Computed values

VRbB<sub>2</sub>O<sub>6</sub> (No. 31) | DFT (r2SCAN) | density: 3.17 g/cm³ | energy above competing phases: 28 meV/atom | cohesive energy: 5.99 eV/atom
CdNaP (No. 194) | r²SCAN+rVV10 | density: 4.21 g/cm³ | energy above competing phases: 65 meV/atom | cohesive energy: 2.38 eV/atom
Ru<sub>4</sub>LaCaSi<sub>4</sub> (No. 123) | DFT (r2SCAN) | density: 6.64 g/cm³ | energy above competing phases: 4 meV/atom | cohesive energy: 5.85 eV/atom | states at Fermi level: 0.44 per eV per atom
TiSeCl (No. 59) | rev-vdW-DF2 | density: 4.27 g/cm³ | energy above competing phases: 37 meV/atom | states at Fermi level: 0.60 per eV per atom
SiS2 (P-4m2) | DFT (r2SCAN) | density: 2.29 g/cm³ | energy above competing phases: 78 meV/atom | cohesive energy: 4.21 eV/atom; vs observed: SiS2 (Ibam): cohesive energy 4.21 eV per atom (heats of formation); SiS2 (orthorhombic, Ibam): density 2.02 g/cm³
NbCuSe<sub>2</sub> (No. 186) | r²SCAN+rVV10 | density: 7.01 g/cm³ | energy above competing phases: 59 meV/atom | cohesive energy: 4.79 eV/atom | states at Fermi level: 0.03 per eV per atom
Cs3ScV2O8 (P-3m1) | DFT (r2SCAN) | density: 4.43 g/cm³ | energy above competing phases: -5 meV/atom | cohesive energy: 5.48 eV/atom
BiCs<sub>3</sub>O<sub>3</sub> (No. 198) | r²SCAN+rVV10 | density: 5.73 g/cm³ | energy above competing phases: -106 meV/atom | cohesive energy: 3.46 eV/atom
B2 RhLu | DFT (r2SCAN) | density: 12.46 g/cm³ | cohesive energy: 5.90 eV/atom | states at Fermi level: 0.32 per eV per atom
OsY<sub>4</sub>Br<sub>4</sub> (No. 15) | DFT (r2SCAN) | density: 5.52 g/cm³ | energy above competing phases: -55 meV/atom | cohesive energy: 4.80 eV/atom
PtOs<sub>2</sub>B (No. 164) | DFT (r2SCAN) | density: 19.36 g/cm³ | energy above competing phases: 118 meV/atom | cohesive energy: 7.08 eV/atom | states at Fermi level: 0.50 per eV per atom
IrOsPrB<sub>2</sub> (No. 43) | DFT (r2SCAN) | density: 11.92 g/cm³ | energy above competing phases: -37 meV/atom | states at Fermi level: 0.22 per eV per atom
HfCs<sub>2</sub>Se<sub>2</sub>S (No. 20) | r²SCAN+rVV10 | density: 5.01 g/cm³ | cohesive energy: 4.47 eV/atom
trigonal yttrium oxide sulfide | rev-vdW-DF2 | density: 4.92 g/cm³ | energy above competing phases: -100 meV/atom; vs observed: density 4.9 g/cm³ (hexagonal)
Cu<sub>2</sub>Pt<sub>4</sub>IrRh<sub>2</sub> (No. 107) | r²SCAN+rVV10 | density: 17.40 g/cm³ | energy above competing phases: 22 meV/atom | cohesive energy: 5.87 eV/atom | states at Fermi level: 0.94 per eV per atom
LuSeCl (No. 60) | r²SCAN+D4 | density: 5.12 g/cm³
Ga(NH<sub>3</sub>)H<sub>3</sub> (ammonia gallane) (No. 160) | r²SCAN+rVV10 | density: 1.95 g/cm³ | energy above competing phases: 9 meV/atom | cohesive energy: 2.91 eV/atom
TiBH (Cmcm) | DFT (r2SCAN) | density: 4.19 g/cm³ | energy above competing phases: 87 meV/atom | cohesive energy: 5.15 eV/atom | states at Fermi level: 0.19 per eV per atom
Bi2Ge2As2Se3 (P-3m1) | r²SCAN+D4 | density: 6.54 g/cm³ | energy above competing phases: 55 meV/atom | states at Fermi level: 0.02 per eV per atom
TaSeS (No. 186) | DFT (PBEsol) | density: 8.16 g/cm³ | states at Fermi level: 0.54 per eV per atom
Rb2PdO2 (Immm) | DFT (r2SCAN) | density: 5.74 g/cm³ | energy above competing phases: -51 meV/atom | cohesive energy: 3.37 eV/atom
AuAgCl<sub>2</sub> (No. 49) | vdW-DF-cx | density: 6.44 g/cm³
BaCuSb (P63/mmc) | DFT (r2SCAN) | density: 6.11 g/cm³ | energy above competing phases: -19 meV/atom | cohesive energy: 3.67 eV/atom | states at Fermi level: 0.05 per eV per atom
Sr2PdH6 (Fmmm) | DFT (r2SCAN) | density: 4.14 g/cm³ | energy above competing phases: 50 meV/atom | cohesive energy: 2.94 eV/atom
MgK<sub>2</sub>H<sub>4</sub> (No. 139) | rev-vdW-DF2 | density: 1.64 g/cm³ | energy above competing phases: -4 meV/atom
YLi<sub>9</sub> (No. 166) | DFT (PBEsol) | density: 1.13 g/cm³ | states at Fermi level: 0.57 per eV per atom
Sr2N (R-3m) | rev-vdW-DF2 | density: 3.63 g/cm³ | energy above competing phases: -88 meV/atom | states at Fermi level: 0.34 per eV per atom; vs observed: density 3.547 g/cm³ (X-ray)
Tl<sub>4</sub>SeCl<sub>2</sub> (No. 9) | r²SCAN+rVV10 | density: 7.61 g/cm³ | energy above competing phases: 38 meV/atom | cohesive energy: 2.95 eV/atom
ThLa<sub>2</sub>O<sub>5</sub> (No. 166) | DFT (r2SCAN) | density: 7.76 g/cm³ | energy above competing phases: 4 meV/atom | cohesive energy: 7.37 eV/atom
Au<sub>3</sub>CuS<sub>2</sub> (No. 166) | r²SCAN+rVV10 | density: 8.67 g/cm³ | energy above competing phases: 78 meV/atom | cohesive energy: 3.67 eV/atom
Bi<sub>13</sub>Ni<sub>4</sub>I<sub>6</sub> (No. 71) | r²SCAN+rVV10 | density: 8.48 g/cm³ | energy above competing phases: 1 meV/atom | cohesive energy: 2.86 eV/atom | states at Fermi level: 0.27 per eV per atom
CrLiK<sub>2</sub>F<sub>6</sub> (No. 225) | r²SCAN+U | density: 3.33 g/cm³ | energy above competing phases: -51 meV/atom